First-principles data

formula	case	method	remark	result
gaseous Ir(CO)	name: carbonyliridium	ωB97M-V//ωB97X-D3(BJ)	-	change in the cation's energy on relaxing from the neutral's geometry -0.13 eV; change in the anion's energy on relaxing from the neutral's geometry -0.11 eV
gaseous SiMe2(OH)	name: hydroxodimethylsilicon	ωB97M-V//ωB97X-D3(BJ)	-	change in the cation's energy on relaxing from the neutral's geometry -1.21 eV; change in the anion's energy on relaxing from the neutral's geometry -0.60 eV
gaseous SbCl2I	name: dichloroiodoantimony	ωB97M-V//ωB97X-D3(BJ)	-	change in the cation's energy on relaxing from the neutral's geometry -0.26 eV; change in the anion's energy on relaxing from the neutral's geometry -1.46 eV
gaseous Mo(C2Me2)(CO)4	name: (2-butyne)tetracarbonylmolybdenum	ωB97M-V//ωB97X-D3(BJ)	-	change in the cation's energy on relaxing from the neutral's geometry -0.31 eV; change in the anion's energy on relaxing from the neutral's geometry -0.21 eV
gaseous MoH(CO)2	name: dicarbonylhydridomolybdenum	ωB97M-V//ωB97X-D3(BJ)	a ground state's spin is unsure	change in the cation's energy on relaxing from the neutral's geometry -0.48 eV; change in the anion's energy on relaxing from the neutral's geometry -0.33 eV
gaseous Ru(C2H4)	name: (ethylene)ruthenium	ωB97M-V//ωB97X-D3(BJ)	-	change in the cation's energy on relaxing from the neutral's geometry -0.24 eV
gaseous ReI2	name: rhenium diiodide	ωB97M-V//ωB97X-D3(BJ)	-	change in the cation's energy on relaxing from the neutral's geometry -0.34 eV; change in the anion's energy on relaxing from the neutral's geometry -0.03 eV
gaseous TiCl3(NMe2)	name: trichloro(dimethylamido)titanium	ωB97M-V//ωB97X-D3(BJ)	-	change in the cation's energy on relaxing from the neutral's geometry -0.62 eV; change in the anion's energy on relaxing from the neutral's geometry -0.54 eV
gaseous Al(allyl)2	name: bis(allyl)aluminium	ωB97M-V//ωB97X-D3(BJ)	-	change in the cation's energy on relaxing from the neutral's geometry -0.95 eV; change in the anion's energy on relaxing from the neutral's geometry -0.38 eV
gaseous InHF	name: fluorohydridoindium	ωB97M-V//ωB97X-D3(BJ)	-	change in the cation's energy on relaxing from the neutral's geometry -1.15 eV; change in the anion's energy on relaxing from the neutral's geometry -0.35 eV
gaseous TaF2	name: tantalum difluoride	ωB97M-V//ωB97X-D3(BJ)	a ground state's spin is unsure	change in the cation's energy on relaxing from the neutral's geometry -0.54 eV; change in the anion's energy on relaxing from the neutral's geometry -0.01 eV
gaseous InBr3(OMe2)	name: tribromo(dimethyl ether)indium	ωB97M-V//ωB97X-D3(BJ)	-	change in the cation's energy on relaxing from the neutral's geometry -0.91 eV; change in the anion's energy on relaxing from the neutral's geometry (the anion is in loosely held pieces) -1.24 eV
gaseous Al(NH3)	name: amminealuminium	ωB97M-V//ωB97X-D3(BJ)	a structure keeps a stray imaginary mode	change in the cation's energy on relaxing from the neutral's geometry -0.02 eV
gaseous TiCpBr2	name: dibromo(cyclopentadienyl)titanium	ωB97M-V//ωB97X-D3(BJ)	-	change in the cation's energy on relaxing from the neutral's geometry -0.13 eV; change in the anion's energy on relaxing from the neutral's geometry -0.32 eV
gaseous PtF4	name: platinum tetrafluoride	ωB97M-V//ωB97X-D3(BJ)	-	change in the cation's energy on relaxing from the neutral's geometry -0.21 eV; change in the anion's energy on relaxing from the neutral's geometry -0.24 eV
gaseous SiH2(NsBu2)	name: (di-sec-butylamido)dihydridosilicon	ωB97M-V//ωB97X-D3(BJ)	-	change in the cation's energy on relaxing from the neutral's geometry -0.86 eV; change in the anion's energy on relaxing from the neutral's geometry -0.76 eV
gaseous Ge(SiH3)3	name: tris(silyl)germanium	ωB97M-V//ωB97X-D3(BJ)	-	change in the cation's energy on relaxing from the neutral's geometry -0.56 eV; change in the anion's energy on relaxing from the neutral's geometry -0.89 eV
gaseous Nb(NMe2)3	name: tris(dimethylamido)niobium	ωB97M-V//ωB97X-D3(BJ)	-	change in the cation's energy on relaxing from the neutral's geometry -0.88 eV
gaseous SnMe(OH)	name: hydroxo(methyl)tin	ωB97M-V//ωB97X-D3(BJ)	-	change in the cation's energy on relaxing from the neutral's geometry -0.25 eV; change in the anion's energy on relaxing from the neutral's geometry -0.11 eV
gaseous SiF2(NMe2)	name: (dimethylamido)difluorosilicon	ωB97M-V//ωB97X-D3(BJ)	-	change in the cation's energy on relaxing from the neutral's geometry -1.21 eV; change in the anion's energy on relaxing from the neutral's geometry -0.85 eV
gaseous InMe3(NMe3)	name: trimethyl(trimethylamine)indium	ωB97M-V//ωB97X-D3(BJ)	-	change in the cation's energy on relaxing from the neutral's geometry -1.05 eV
gaseous TaF5	name: tantalum pentafluoride	ωB97M-V//ωB97X-D3(BJ)	-	change in the cation's energy on relaxing from the neutral's geometry -1.71 eV; change in the anion's energy on relaxing from the neutral's geometry -0.91 eV
gaseous ZnMe2(thf)	name: dimethyl(tetrahydrofuran)zinc	ωB97M-V//ωB97X-D3(BJ)	-	change in the cation's energy on relaxing from the neutral's geometry -1.06 eV
gaseous NbFCl2	name: dichlorofluoroniobium	ωB97M-V//ωB97X-D3(BJ)	-	change in the cation's energy on relaxing from the neutral's geometry -0.26 eV; change in the anion's energy on relaxing from the neutral's geometry -0.43 eV
gaseous AlMeBr2	name: dibromo(methyl)aluminium	ωB97M-V//ωB97X-D3(BJ)	-	change in the cation's energy on relaxing from the neutral's geometry -0.70 eV
gaseous RuOBr4	name: tetrabromooxoruthenium	ωB97M-V//ωB97X-D3(BJ)	-	change in the cation's energy on relaxing from the neutral's geometry (the cation is rearranged) -0.55 eV; change in the anion's energy on relaxing from the neutral's geometry -0.62 eV
gaseous GaMe2(SiH3)	name: dimethyl(silyl)gallium	ωB97M-V//ωB97X-D3(BJ)	-	change in the cation's energy on relaxing from the neutral's geometry -0.88 eV
gaseous Fe(C2Me2)(CO)3	name: (2-butyne)tricarbonyliron	ωB97M-V//ωB97X-D3(BJ)	a ground state's spin is unsure	change in the cation's energy on relaxing from the neutral's geometry -1.21 eV
gaseous LuCl2	name: lutetium dichloride	ωB97M-V//ωB97X-D3(BJ)	-	change in the cation's energy on relaxing from the neutral's geometry -0.13 eV; change in the anion's energy on relaxing from the neutral's geometry -0.19 eV
gaseous AlCl3(thf)	name: trichloro(tetrahydrofuran)aluminium	ωB97M-V//ωB97X-D3(BJ)	-	change in the cation's energy on relaxing from the neutral's geometry -0.79 eV
gaseous B(OEt)2	name: diethoxoboron	ωB97M-V//ωB97X-D3(BJ)	-	change in the cation's energy on relaxing from the neutral's geometry -2.10 eV; change in the anion's energy on relaxing from the neutral's geometry -0.50 eV
gaseous TeHCl	name: chlorohydridotellurium	ωB97M-V//ωB97X-D3(BJ)	-	change in the cation's energy on relaxing from the neutral's geometry -0.06 eV; change in the anion's energy on relaxing from the neutral's geometry -1.05 eV